| compound | system | method | remark | result |
|---|---|---|---|---|
| Sc substituting for Al at the coincidence interface of Al3Sc(111) with N-terminated WC-type TaN(0001) | one antisite atom per 0.87 nm², matched at 1:4 surface cells, rotated by 0°, TaN strained by -1.6% and -1.6% | r2SCAN | not checked against measurements; an idealized interface, with no sites tried inside the TaN | segregation energy at the most stable site, relative to a substitutional site in bulk Al3Sc (negative = favorable segregation) -1.73 eV |
| W_Sc at the Σ5 (210)[001] STGB in L1₂ Al3Sc | Γ = 1/1.12 atoms/nm² | PBEsol | not checked against measurements | segregation energy at the most stable site, relative to a substitutional site in bulk Al3Sc (negative = favorable segregation) -0.40 eV |
| Si on the Al site at the coincidence interface between Al3Sc(111) and O-terminated α-quartz SiO2(0001) | interfacial solute density of one atom per 0.87 nm², 3:4 surface cells in coincidence at 30°, SiO2 side strained by 1.7% and 1.7% | r2SCAN | not checked against measurements; an idealized interface, with no sites tried inside the SiO2; the partner has distorted; a lower structure may exist | segregation energy at the most stable site, relative to a substitutional site in bulk Al3Sc (negative = favorable segregation) -0.68 eV |
| scandium substituted for aluminum at the coincidence-site-lattice (CSL) interface of Al3Sc(111) and Ti(0001) | interfacial area of 0.87 nm² per antisite, 1:4 surface-cell matching, rotated 0°, strains of -1.6% and -1.6% applied to Ti | RPBE | not checked against measurements; an idealized interface, with no sites tried inside the Ti | segregation energy at the most stable site, relative to a substitutional site in bulk Al3Sc (negative = favorable segregation) -0.08 eV |
| Si substituting for Sc at the coincidence interface of Al3Sc(111) with Ti-terminated TiN(111) | one solute atom per 0.87 nm², matched at 1:4 surface cells, rotated by 0°, TiN strained by -3.4% and -3.4% | RPBE | not checked against measurements; an idealized interface, with no sites tried inside the TiN | segregation energy at the most stable site, relative to a substitutional site in bulk Al3Sc (negative = favorable segregation) -1.62 eV |
| S substituting for Al at the coincidence interface of Al3Sc(111) with Si-terminated 3C-SiC(111) | on the most loosely packed Al site, 1.16 nm²/solute, 4:13 matched surface cells, rotated 13.9°, SiC strained by 4.1%/4.1% | r2SCAN | not checked against measurements; an idealized interface, with no sites tried inside the SiC | bulk-to-segregation-site energy difference for the solute, substitutional in bulk Al3Sc as reference (negative = exothermic segregation) -1.09 eV |
| phosphorus substituted for aluminum at the coincidence-site-lattice (CSL) interface of Al3Sc(111) and Ru(0001) | 1 solute per 0.87 nm², 3:13 surface unit cell match, twist angle 16.1°, Ru strain 2.7% and 2.7% | RPBE | not checked against measurements; an idealized interface, with no sites tried inside the Ru | segregation energy at the most stable site, relative to a substitutional site in bulk Al3Sc (negative = favorable segregation) -0.76 eV |